DFT results

We ran r2SCAN on V5Mn4FeCu2 in Pmma (remark: the magnetic order is undecided) and found that its site magnetic moment (max.) is 2.67 μB, its saturation magnetization is 0.12 T and its abs((N_↑ − N_↓)/(N_↑ + N_↓)) at E_F is 13 %.
When NiMnSn2O6 in R-3 is calculated with r²SCAN+U (remark: the magnetic order is undecided), the site magnetic moment (max.) is 4.20 μB, the saturation magnetization is 0.00 T and the energy of the lowest non-ferromagnetic order relative to the ferromagnetic state is -8 meV per magnetic atom.
When HfTi2 in P6/mmm is calculated with r2SCAN, the site magnetic moment (max.) is 0.71 μB, the saturation magnetization is 0.00 T, the abs((N_↑ − N_↓)/(N_↑ + N_↓)) at E_F is 0.00 % and the energy of the lowest non-ferromagnetic order relative to the ferromagnetic state is -15.7 meV per magnetic atom.
When HoNi6Pt24Pb in P4/mmm is calculated with r2SCAN (remark: 4f moments left out; the magnetic order is undecided), the site magnetic moment (max.) is 1.24 μB, the saturation magnetization is 0.18 T, the abs((N_↑ − N_↓)/(N_↑ + N_↓)) at E_F is 2 % and the energy of the lowest non-ferromagnetic order relative to the ferromagnetic state is -4 meV per magnetic atom.
We ran r²SCAN+U+rVV10 on Bi2CoO3(SO4) in Pbcm and found that its site magnetic moment (max.) is 2.57 μB, its saturation magnetization is 0.00 T and its energy of the lowest non-ferromagnetic order relative to the ferromagnetic state is -21 meV per magnetic atom.
We ran r2SCAN on Fe2MnGa in P4/mmm and found that its site magnetic moment (max.) is 3.16 μB, its saturation magnetization is 1.88 T, its abs((N_↑ − N_↓)/(N_↑ + N_↓)) at E_F is 68 % and its energy of the lowest non-ferromagnetic order relative to the ferromagnetic state is 29 meV per magnetic atom.
When CsLi3Ba3Pt3 in P4/nmm is calculated with r²SCAN+rVV10 (remark: the magnetic order is undecided), the site magnetic moment (max.) is 0.07 μB, the saturation magnetization is 0.01 T and the abs((N_↑ − N_↓)/(N_↑ + N_↓)) at E_F is 9 %.
When Tc3Si in Fm-3m is calculated with r2SCAN, the site magnetic moment (max.) is 1.00 μB, the saturation magnetization is 0.00 T, the abs((N_↑ − N_↓)/(N_↑ + N_↓)) at E_F is 0.00 % and the energy of the lowest non-ferromagnetic order relative to the ferromagnetic state is -23 meV per magnetic atom.
When EuCu8Cd3Ge4Te4Se12 in Pm is calculated with r²SCAN+rVV10 (remark: the magnetic order is undecided), the site magnetic moment (max.) is 6.78 μB, the saturation magnetization is 0.10 T and the energy of the lowest non-ferromagnetic order relative to the ferromagnetic state is -1 meV per magnetic atom.
When Al2PuN3 in Cmc21 is calculated with r2SCAN, the site magnetic moment (max.) is 4.38 μB, the saturation magnetization is 0.76 T and the energy of the lowest non-ferromagnetic order relative to the ferromagnetic state is 4 meV per magnetic atom.
We ran r2SCAN on ThFeAl in P-62m and found that its site magnetic moment (max.) is 2.39 μB, its saturation magnetization is 0.00 T, its abs((N_↑ − N_↓)/(N_↑ + N_↓)) at E_F is 0.00 % and its energy of the lowest non-ferromagnetic order relative to the ferromagnetic state is -94 meV per magnetic atom.
We ran r2SCAN on Ru7Nb9O32 in Fmm2 and found that its site magnetic moment (max.) is 0.53 μB, its saturation magnetization is 0.11 T, its abs((N_↑ − N_↓)/(N_↑ + N_↓)) at E_F is 100 % and its energy of the lowest non-ferromagnetic order relative to the ferromagnetic state is 5 meV per magnetic atom.
When Fe2RhBO6 in P212121 is calculated with r²SCAN+U, the site magnetic moment (max.) is 3.83 μB, the saturation magnetization is 0.00 T and the energy of the lowest non-ferromagnetic order relative to the ferromagnetic state is -150.3 meV per magnetic atom.
When Ni8CrNb15O48 in P1 is calculated with r²SCANh (remark: the magnetic order is undecided), the site magnetic moment (max.) is 1.70 μB, the saturation magnetization is 0.04 T and the energy of the lowest non-ferromagnetic order relative to the ferromagnetic state is -1 meV per magnetic atom.
We ran r2SCAN on V4Mn3Co in Im-3m and found that its site magnetic moment (max.) is 2.07 μB, its saturation magnetization is 0.22 T and its abs((N_↑ − N_↓)/(N_↑ + N_↓)) at E_F is 24 %.
When Gd3MgAlSi3O10N2 in I41/a is calculated with r2SCAN (remark: the magnetic order is undecided), the site magnetic moment (max.) is 6.87 μB, the saturation magnetization is 0.00 T and the energy of the lowest non-ferromagnetic order relative to the ferromagnetic state is -1 meV per magnetic atom.